DFT results

P4$_{2}$/mnm TaO$_{2}$ (110)/P$\bar{3}$1m Ta$_{2}$N (11$\bar{2}$$\bar{1}$) was studied in r²SCAN+rVV10, where its work of separation equals 2.48 J/m², its shortest distance across equals 2.00 Å and its contact potential equals -0.885 eV.
Within r²SCAN+rVV10, R$\bar{3}$c TeO$_{3}$ (01$\bar{1}$2)/Pca2$_{1}$ ZrO$_{2}$ (100) is found to have a work of separation of 2.86 J/m², a shortest distance across of 1.87 Å and an interface dipole of 1.14 eV.
Pnma ZrPtGe (001)/Fm$\bar{3}$m Al (100) was studied in r²SCAN+rVV10, where its work of separation equals 3.71 J/m², its shortest distance across equals 2.36 Å and its contact potential equals 0.481 eV.
Fm$\bar{3}$m Al (100)/P6/mmm HfB$_{2}$ (11$\bar{2}$0), lattice match 4 was studied in r²SCAN+rVV10, where its work of separation equals 3.32 J/m², its shortest distance across equals 2.23 Å and its contact potential equals -0.211 eV.
Pca21 ZrO2(100) on Pbca HfO2(001), fit 3 was studied in r²SCAN+rVV10, where its work of separation equals 3.91 J/m², its shortest distance across equals 2.07 Å and its interface dipole equals -0.548 eV.
Fm$\bar{3}$m K$_{2}$O (111)/I4$_{1}$/a SrWO$_{4}$ (001) was studied in r²SCAN+rVV10, where its work of separation equals 0.288 J/m², its shortest distance across equals 2.67 Å and its interface dipole equals -0.699 eV.
Pm$\bar{3}$m LiTl (100)/Pm$\bar{3}$m PrHg (100) was studied in r²SCAN+rVV10, where its work of separation equals 2.07 J/m², its shortest distance across equals 3.19 Å and its contact potential equals 0.647 eV.
Within r²SCAN+rVV10, Pm$\bar{3}$m TiTc (100)/Pnma SrCO$_{3}$ (001) (remark: this method failed a lab check: work of separation) is found to have a work of separation of 0.835 J/m².